When LaPt2ZnGa (I-4m2) is calculated with r²SCAN, the N_5d(E_F) of La in states/(eV·La atom) is 0.68, the N_4f(E_F) of La in states/(eV·La atom) is 0.12, the N_5d(E_F) of Pt in states/(eV·Pt atom) is 0.24, the N_3d(E_F) of Zn in states/(eV·Zn atom) is 0.009, the N_4s(E_F) of Ga in states/(eV·Ga atom) is 0.089 and the N_4p(E_F) of Ga in states/(eV·Ga atom) is 0.61.
We ran r2SCAN+rVV10 on C₁₂H₁₀BiI₃N₂ (P-1, triclinic) and found that its electron DOS effective mass is 6.5 m_e, its electron effective density of states (Nc) at 300 K is 4.2e+20 cm⁻³, its energy offset of the second conduction band from the first is 0.00 eV, its m_h is 5.2 m_e, its hole DOS mass m_dh is 6.8 m_e and its effective DOS N_v (T = 300 K) is 4.5e+20 cm⁻³.
When NbURbO₆ (Imma, orthorhombic) is calculated with r²SCAN, the cell volume per atom is 17.4 Å3/atom.
We ran r²SCAN on SmPd3S4 (Pm-3n) and found that its optical dielectric constant (real part, 633 nm) is 10 and its imaginary relative permittivity (2nk) at 633 nm is 16.
When ScZr2Ir3 (P4/mmm) is calculated with r²SCAN, the hyperbolic spectral bandwidth Δ(ħω) is 0.00 eV and the avg. Im ε_inter for λ from 800 to 2500 nm is 24.
We ran r²SCAN on AmNa₂S₃ (C2/m, monoclinic) and found that its mean Na Bader volume is 9.4 Å3, its mean Am Bader volume is 18.8 Å3 and its mean S Bader volume is 33.4 Å3.
We ran r²SCAN on Hf₂C (R-3m, rhombohedral) and found that its heat of formation is -0.74 eV per atom.
When BaMnGeS4 (Fdd2) is calculated with r2SCAN+rVV10, the electron effective mass is 1.80 m_e.
When KNaCmF₆ (P-3, trigonal) is calculated with r²SCAN, the net magnetisation is 6 μB per formula unit and the saturation magnetization is 0.55 T.
When BaSrAg2O4 (I4/mmm) is calculated with r²SCAN (remark: metallic, and in good metals electrons carry most of the heat), the B/G is 1.92, the longitudinal sound velocity is 5.05 km s⁻¹, the transverse speed of sound is 2.80 km s⁻¹, the v_m is 3.12 km s⁻¹, the Debye temperature is 370 K and the minimum lattice thermal conductivity κ_min is 0.94 W m⁻¹ K⁻¹.
When TlCrGeSe3 (P21/m) is calculated with r2SCAN+rVV10, the NN Ge–Se separation is 2.45 Å, the NN Cr–Se separation is 2.50 Å and the NN Tl–Se separation is 3.18 Å.
When ZnBa₂As₂ (Cmc2₁, orthorhombic) is calculated with r2SCAN+rVV10, the elastic modulus c44 is 18.6 GPa, the elastic modulus c55 is 26.3 GPa and the elastic modulus c66 is 32.7 GPa.
We ran r2SCAN+rVV10 on TiRb₂I₄Cl₂ (C2/m, monoclinic) and found that its mean Rb Bader volume is 29.0 Å3, its mean Ti Bader volume is 9.7 Å3, its mean I Bader volume is 46.2 Å3 and its mean Cl Bader volume is 31.3 Å3.
We ran r²SCAN on TaNb6Zn (Pm-3) and found that its N(E_F) with SOC is 1.12 per eV per atom and its SOC-corrected cohesive energy is 5.90 eV per atom.
When InZn₅Ni₆ (Immm, orthorhombic) is calculated with r²SCAN, the heat of formation is -0.21 eV per atom.
When MgNb4Rh5 (P4/mmm) is calculated with r²SCAN, the N_4d(E_F) of Nb in states/(eV·Nb atom) is 1.10 and the N_4d(E_F) of Rh in states/(eV·Rh atom) is 0.48.
When Np₂PdKS₄ (Cmcm, orthorhombic) is calculated with r²SCAN, the NN Pd–S separation is 2.43 Å, the NN Np–S separation is 2.71 Å and the NN K–S separation is 3.13 Å.
Measurements on TcSrO3 (orthorhombic perovskite, Pnma) find an ordered moment of 2.13 μB (for Tc, 4 K). When TcSrO₃ (Pm-3m, cubic) is calculated with r²SCAN, the largest sphere-integrated spin magnetisation is 1.46 Bohr magnetons.
We ran r²SCAN on SnSrO₃ (P2₁/c, monoclinic) and found that its valence-band separation E_v1 − E_v2 is 0.00 eV.
We ran r²SCAN on PdRh₃ (P4/mmm, tetragonal) and found that its smallest rhodium–rhodium separation d_min is 2.66 Å and its smallest palladium–palladium separation d_min is 2.70 Å.
We ran r²SCAN on Li3Pd2Sn (Fddd) and found that its N(E_F) with SOC is 0.25 per eV per atom.
When IrMg₃Y (P2₁/m, monoclinic) is calculated with r²SCAN, the heat of formation is -0.39 eV per atom.
We ran r²SCAN on Pd₄HfScSi₂ (Amm2, orthorhombic) and found that its main component V_zz of the EFG tensor at Sc is -1.27 ×10²¹ V/m², its Sc quadrupolar asymmetry parameter η_Q is 0.19, its magnitude of the Sc quadrupole coupling constant is 6.76 MHz, its highest Sc NQR frequency is 1.44 MHz, its main component V_zz of the EFG tensor at Hf is -7.45 ×10²¹ V/m² and its Hf quadrupolar asymmetry parameter η_Q is 0.59.
We ran r2SCAN shifted to the HSE06 gap on hexagonal GaYO₃ (P6₃cm, hexagonal) and found that its refractive index at 589 nm (E ⊥ c) is 1.94 and its n_c(589 nm) is 1.93.